crystal	system	functional	remark	Fermi contact term of the ¹¹⁹Sn hyperfine interaction [MHz]	¹¹⁹Sn dipolar hyperfine coupling T (A∥ = a_iso + 2T) [MHz]
tetragonal rutile tin dioxide	fluorine–indium complex (FO–InSn), charge +1, spin 1/2, about Cs symmetry, nucleus: Sn with 6 O at 2.04 to 2.09 Å, 4.79 Å from the atom with the most spin, mean of 2 alike	DD-PBE0 on HSE06 geometries	the isotropic part lacks core polarization	16.6	-0.91